Crystal	Symmetry	Functional	Remark	Result
Pm3̄m LaZn(100)/Pnna GeAsSe(001)	-	r2SCAN+rVV10 with HSE06 band edges	this method failed a lab check: a barrier's change between two metals on one substrate	electron barrier 1.19 eV; hole barrier 1.09 eV
P6̄2m palladium silicide (0001)/R3̄m bismuth telluride (0001)	-	r2SCAN+rVV10	this method failed a lab check: work of separation	work of separation 0.886 J/m²
ZrO2-terminated barium zirconate (001) (cubic perovskite type) with a titanium(0001) overlayer	-	r2SCAN+rVV10	-	spacing 1.38 Å
I4/mmm Hf₃Te₂(001)/Fm3̄m triiron aluminide (100)	-	r2SCAN+rVV10	-	work of separation 1.16 J/m²; shortest distance across 2.55 Å; contact potential 0.0287 eV
I4/mmm Y2BiO2(001) on Cm InGa3N4(010) [wurtzite (11-20)]	-	r2SCAN+rVV10	-	shortest distance across 2.31 Å; interface dipole -0.476 eV
Fm3̄m gold(100)/Imma zinc orthostannate (010) [spinel (110)]	-	r2SCAN+rVV10	-	shortest distance across 2.17 Å; interface dipole -0.0212 eV
InGaSb (6.25% In)/In₀.₂₅Al₀.₄₃₇₅Ga₀.₃₁₂₅Sb interface, coherently strained to (001)-oriented GaSb	-	HSE06 + SOC	-	electron barrier from the first layer into the second 0.416 eV; hole barrier from the first layer into the second 0.131 eV; theoretical first layer's gap 0.499 eV; theoretical second layer's gap 1.05 eV
In₀.₁₂₅Al₀.₅₆₂₅Ga₀.₃₁₂₅N/AlGaN (12.5% Al) interface, coherently strained to (101̄0)-oriented GaN	-	HSE06 + SOC	this method failed a lab check: barrier for holes	hole barrier from the first layer into the second -0.225 eV
Sc₂Fe₃Si	P6₃/mmc	r2SCAN	-	net moment 0.0 μB per atom
Pm-3m TmIn3(111) on P63/mmc BN(0001)	-	r2SCAN+rVV10	this method failed a lab check: work of separation	work of separation 0.336 J/m²
Pbcn dimolybdenum carbide (010)/Pm3̄m cesium chloride (110)	-	r2SCAN+rVV10 with HSE06 band edges	this method failed a lab check: a barrier's change between two metals on one substrate	electron barrier 1.70 eV; hole barrier 4.89 eV
R3m molybdenum disulfide (0001)/R3̄c alumina(0001)	-	r2SCAN+rVV10	-	work of separation 0.471 J/m²; shortest distance across 2.73 Å; interface dipole -0.573 eV
SrGa₂As₂O₇	R32	r2SCAN	-	volume 16 Å³ per atom
P3̄m1 Li₂CeP₂(0001)/R3̄m RbTbSe₂(0001)	-	r2SCAN+rVV10	-	work of separation 0.285 J/m²; shortest distance across 3.18 Å; interface dipole 1.42 eV
Sr2LuBiO6	P21/c	r2SCAN	-	bulk modulus 135 GPa
F4̄3m aluminum antimonide (110)/Pnma yttrium fluoride (010) stack	-	r2SCAN+rVV10 with HSE06 band edges	-	valence offset (film less substrate) 6.99 eV; conduction offset (film less substrate) -1.77 eV